Calculated properties

Formula; Symmetry; Case; Functional; Result
La2LuTh4N7; P1; -; DFT (r2SCAN); "minimum plasma energy over polarizations 4.20 eV; ratio of the second-largest to the largest principal plasma energy 0.94; fraction of incident solar radiation absorbed by a flat surface 45 %; T_vis (daylight, 10 nm thick film) 87 %; localised surface plasmon Q factor (−ε1/ε2) for 633 nm light 0.52; R(633 nm) 32 %"
Li11MgSi4; P-43m; -; DFT (r2SCAN); "minimum plasma energy over polarizations 4.99 eV; ratio of the second-largest to the largest principal plasma energy 1; fraction of incident solar radiation absorbed by a flat surface 40 %; T_vis (daylight, 10 nm thick film) 90 %; localised surface plasmon Q factor (−ε1/ε2) for 633 nm light 0.00; R(633 nm) 6 %"
cubic CaY₃CO₃; Pm3̄m; -; DFT (r2SCAN); "minimum plasma energy over polarizations 4.02 eV; ratio of the second-largest to the largest principal plasma energy 1; fraction of incident solar radiation absorbed by a flat surface 59 %; T_vis (daylight, 200 nm thick film) 1 %; localised surface plasmon Q factor (−ε1/ε2) for 555 nm light 0.00; R(555 nm) 20 %"
monoclinic YHf₃S₆; C2/m; -; r²SCAN+rVV10; "minimum plasma energy over polarizations 2.70 eV; ratio of the second-largest to the largest principal plasma energy 0.97; fraction of incident solar radiation absorbed by a flat surface 57 %; T_vis (daylight, 10 nm thick film) 73 %; localised surface plasmon Q factor (−ε1/ε2) for 633 nm light 0.00; R(633 nm) 23 %"
Lu2Hf5N8; I4/mmm; -; DFT (r2SCAN); "minimum plasma energy over polarizations 4.77 eV; ratio of the second-largest to the largest principal plasma energy 1; fraction of incident solar radiation absorbed by a flat surface 50 %; T_vis (daylight, 10 nm thick film) 88 %; localised surface plasmon Q factor (−ε1/ε2) for 633 nm light 0.00; R(633 nm) 8 %"
Cu11Zn4GeSe16; R3m; wavelength: 555, thickness: 200; DFT (r2SCAN); "minimum plasma energy over polarizations 1.39 eV; ratio of the second-largest to the largest principal plasma energy 1; photon-energy span of the optically clear window above the lowest-lying plasmon mode 0.00 eV; R(555 nm) 7 %; localised surface plasmon Q factor (−ε1/ε2) for 555 nm light 0.00; perceptual lightness L* 40"
tetragonal LiMg₄Cu₄Ge₄; P4̄2m; -; r²SCAN+rVV10; "minimum plasma energy over polarizations 4.15 eV; ratio of the second-largest to the largest principal plasma energy 1; fraction of incident solar radiation absorbed by a flat surface 44 %"
orthorhombic HfTa₂Fe₃Sb₃; Imm2; wavelength: 827, thickness: 10; DFT (r2SCAN); "minimum plasma energy over polarizations 1.88 eV; ratio of the second-largest to the largest principal plasma energy 0.92; R(827 nm) 42 %; localised surface plasmon Q factor (−ε1/ε2) for 827 nm light 0.00; perceptual lightness L* 76; color coordinate a* -2"
orthorhombic Nd₂MnTe₇; Cmcm; wavelength: 633, thickness: 10; r²SCAN+rVV10; "minimum plasma energy over polarizations 0.03 eV; ratio of the second-largest to the largest principal plasma energy 1; photon-energy span of the optically clear window above the lowest-lying plasmon mode 0.00 eV; R(633 nm) 54 %; localised surface plasmon Q factor (−ε1/ε2) for 633 nm light 0.00; perceptual lightness L* 62"
rhombohedral ScTi₄Si₂N₈; R3̄m; -; DFT (r2SCAN); "minimum plasma energy over polarizations 0.11 eV; ratio of the second-largest to the largest principal plasma energy 1; fraction of incident solar radiation absorbed by a flat surface 52 %; T_vis (daylight, 200 nm thick film) 2 %; localised surface plasmon Q factor (−ε1/ε2) for 555 nm light 0.00; R(555 nm) 15 %"
tetragonal LiHf₂ZrN₄; P4/mmm; -; DFT (r2SCAN); "minimum plasma energy over polarizations 5.26 eV; ratio of the second-largest to the largest principal plasma energy 1; fraction of incident solar radiation absorbed by a flat surface 49 %; T_vis (daylight, 10 nm thick film) 88 %; localised surface plasmon Q factor (−ε1/ε2) for 633 nm light 0.00; R(633 nm) 3 %"
monoclinic Li₃BC₂; Cm; -; DFT (r2SCAN); "minimum plasma energy over polarizations 2.30 eV; ratio of the second-largest to the largest principal plasma energy 0.99; fraction of incident solar radiation absorbed by a flat surface 32 %; T_vis (daylight, 10 nm thick film) 88 %; localised surface plasmon Q factor (−ε1/ε2) for 633 nm light 5.56; R(633 nm) 68 %"
KSrNi2H6; Fm-3m; -; DFT (r2SCAN); "minimum plasma energy over polarizations 3.01 eV; ratio of the second-largest to the largest principal plasma energy 1; fraction of incident solar radiation absorbed by a flat surface 55 %; T_vis (daylight, 10 nm thick film) 55 %; localised surface plasmon Q factor (−ε1/ε2) for 633 nm light 0.42; R(633 nm) 53 %"
monoclinic Bi₂GaO₅; C2/c; -; DFT (r2SCAN); "minimum plasma energy over polarizations 0.45 eV; ratio of the second-largest to the largest principal plasma energy 0.43; fraction of incident solar radiation absorbed by a flat surface 82 %; T_vis (daylight, 10 nm thick film) 86 %; localised surface plasmon Q factor (−ε1/ε2) for 633 nm light 0.00; R(633 nm) 13 %"
orthorhombic CaTm₅MgS₈; Cmc2₁; -; DFT (r2SCAN); "minimum plasma energy over polarizations 0.56 eV; ratio of the second-largest to the largest principal plasma energy 0.93; fraction of incident solar radiation absorbed by a flat surface 60 %; T_vis (daylight, 200 nm thick film) 2 %; localised surface plasmon Q factor (−ε1/ε2) for 555 nm light 0.00; R(555 nm) 17 %"
KBa2Ag3Te6; Immm; -; r²SCAN+rVV10; "minimum plasma energy over polarizations 0.05 eV; ratio of the second-largest to the largest principal plasma energy 0.98; fraction of incident solar radiation absorbed by a flat surface 54 %; T_vis (daylight, 10 nm thick film) 81 %; localised surface plasmon Q factor (−ε1/ε2) for 633 nm light 0.00; R(633 nm) 22 %"
AlTi4Si2N8; P63mc; -; DFT (r2SCAN); "minimum plasma energy over polarizations 0.05 eV; ratio of the second-largest to the largest principal plasma energy 1; fraction of incident solar radiation absorbed by a flat surface 49 %; T_vis (daylight, 200 nm thick film) 10 %; localised surface plasmon Q factor (−ε1/ε2) for 555 nm light 0.00; R(555 nm) 8 %"
tetragonal Na₂Al₂GeSb; P4mm; -; DFT (r2SCAN); "minimum plasma energy over polarizations 1.98 eV; ratio of the second-largest to the largest principal plasma energy 1; fraction of incident solar radiation absorbed by a flat surface 54 %; T_vis (daylight, 10 nm thick film) 44 %; localised surface plasmon Q factor (−ε1/ε2) for 633 nm light 0.00; R(633 nm) 26 %"
cubic Hf₃ON₃; Pm3̄m; -; DFT (r2SCAN); "minimum plasma energy over polarizations 5.29 eV; ratio of the second-largest to the largest principal plasma energy 1; fraction of incident solar radiation absorbed by a flat surface 47 %; T_vis (daylight, 10 nm thick film) 84 %; localised surface plasmon Q factor (−ε1/ε2) for 633 nm light 0.00; R(633 nm) 17 %"
ZnSb3O8; Immm; -; DFT (r2SCAN); "minimum plasma energy over polarizations 2.78 eV; ratio of the second-largest to the largest principal plasma energy 0.91; fraction of incident solar radiation absorbed by a flat surface 69 %; T_vis (daylight, 10 nm thick film) 93 %; localised surface plasmon Q factor (−ε1/ε2) for 633 nm light 0.00; R(633 nm) 3 %"
tetragonal Y₅GeTe₄; I4/m; -; r²SCAN+rVV10; "minimum plasma energy over polarizations 3.93 eV; ratio of the second-largest to the largest principal plasma energy 0.87; fraction of incident solar radiation absorbed by a flat surface 58 %; T_vis (daylight, 10 nm thick film) 51 %; localised surface plasmon Q factor (−ε1/ε2) for 633 nm light 0.00; R(633 nm) 26 %"
orthorhombic Sr₆MgNiAg₄; Amm2; -; DFT (r2SCAN); "minimum plasma energy over polarizations 2.88 eV; ratio of the second-largest to the largest principal plasma energy 0.89; fraction of incident solar radiation absorbed by a flat surface 35 %; T_vis (daylight, 10 nm thick film) 43 %; localised surface plasmon Q factor (−ε1/ε2) for 633 nm light 0.81; R(633 nm) 64 %"
trigonal WN₂H₂; P3̄m1; -; DFT (r2SCAN); "minimum plasma energy over polarizations 1.23 eV; ratio of the second-largest to the largest principal plasma energy 1; fraction of incident solar radiation absorbed by a flat surface 49 %; T_vis (daylight, 10 nm thick film) 56 %; localised surface plasmon Q factor (−ε1/ε2) for 633 nm light 1.10; R(633 nm) 55 %"
orthorhombic Rb₃Cu₅Se₅; C222₁; wavelength: 633, thickness: 10; r²SCAN+rVV10; "minimum plasma energy over polarizations 0.11 eV; ratio of the second-largest to the largest principal plasma energy 0.94; photon-energy span of the optically clear window above the lowest-lying plasmon mode 1.46 eV; R(633 nm) 7 %; localised surface plasmon Q factor (−ε1/ε2) for 633 nm light 0.00; perceptual lightness L* 30"